First-principles data

Crystal  Space group  Theory  Result
monoclinic Lu2HfRe5Al  C2, monoclinic  r2SCAN meta-GGA  D_calc 15.59 g/cm^3; cohesive energy E_c 6.67 eV/atom; DOS(E_F) 0.56 per eV per atom
rhombohedral Rb2NaAu3As2  R3m, rhombohedral  r²SCAN+rVV10  D_calc 7.26 g/cm^3; energy relative to competing phases 20 meV atom⁻¹; cohesive energy E_c 3.04 eV/atom
antiperovskite Ca3BiN  Pm-3m  r2SCAN meta-GGA  magnetic moment per atom 0.00 μB per atom
Tl2Cd2Te3  P41212  r2SCAN meta-GGA  V/N 34.8 Å³/atom